DFT results

LiAgSn2Te3 (R3m) | HSE06 | calculated band gap Eg 0.81 eV
RhAsS (P213) | GW (G₀W₀@r2SCAN) | calculated band gap Eg 1.87 eV [experimental value: RhAsS (phase not stated): band gap = 1.2 eV]